r2SCAN+rVV10//rev-vdW-DF2 gives the elementary step CH3N(CH3)CH2C(CH2)O* + O* → CH3N(CH2)CH2C(CH2)O* + OH* on Cu(111) (remark: the same calculation in rev-vdW-DF2 missed its lab check) an activation barrier from the separately adsorbed reactants of 1.10 eV.
ωB97X-D3(BJ) gives gaseous AlCl3(NH3)⁺ (doublet, cation of: amminetrichloroaluminium) a zero-point energy of 1.209 eV, a lowest harmonic wavenumber of 80 cm-1 and a highest harmonic wavenumber of 3536 cm-1.
rev-vdW-DF2 predicts that the reaction NiCp2(g) + 1/2 Si2H6(g) → NiSi(s) + 2 CpH(g) + 1/2 H2(g) (remark: this method missed its lab check, putting depositions too far uphill) has an electronic reaction energy of -2.18 eV, a reaction free energy with each gas at 1 bar (200 °C) of -2.65 eV, a reaction free energy with each gas at 1 bar (300 °C) of -2.77 eV and a reaction free energy with each gas at 1 bar (400 °C) of -2.88 eV.
r2SCAN with semicore states predicts that an O atom (bonded to 1 In and 2 Ga at 1.83 to 2.13 Å) in low-density amorphous InGaZnO4 (5.24 g/cm³) (no defects, quench #2) (remark: such values missed their lab check; a learned potential made the glass) has a quadrupole coupling C_Q of ¹⁷O of 3.74 MHz.
optB86b-vdW gives 5L-WS2 in the AbA-BcB-AbA-BcB-AbA configuration (registry given bottom first, anions in caps) (remark: not checked against measurements) a valence band maximum relative to the vacuum above of -5.294 eV and a conduction band minimum relative to the vacuum above of -4.179 eV.
r2SCAN+rVV10 on rescaled rev-vdW-DF2 geometries gives a single Mg-for-Co substitution 0.2 Å under the mixed Al–Co termination of CoAl(110) (Mg shifts off the site during geometry optimization) (remark: the same calculation in rev-vdW-DF2 missed its lab check on pure metals; the slab may have a lower magnetic state) a substitution energy (Mg taken from solid Mg, Co returned to ferromagnetic solid Co) of -0.18 eV and a segregation energy (from the like site 4.1 Å deep, negative if this site is favored) of -2.72 eV.
r2SCAN with HSE06 band edges predicts that a Mg interstitial in tungsten(VI) oxide (P2_1/c) (μ_i = μ_i(pure element) for every species) (remark: a lower state may be missing; not checked against measurements) has a formation energy with Fermi level in mid gap of -5.88 eV and a most stable charge with Fermi level in mid gap of 2 e.
HSE06 predicts that a H interstitial neighboring Si-site Ge in 4H-silicon carbide (4H polytype, charge 0, spin 1/2, on the quasi-cubic site of Si, about Cs symmetry, nucleus: Si with 4 C at 1.89 to 1.91 Å and 1 H at 1.93 Å, 1.93 Å from the atom with the most spin) (remark: this charge is never the stable one) has a net spin on the atom (in its Voronoi cell) of 0.015 electrons, a net s spin on the atom (in its PAW sphere) of 0.003 electrons, a net p spin on the atom (in its PAW sphere) of -0.005 electrons and a net d spin on the atom (in its PAW sphere) of 0.013 electrons.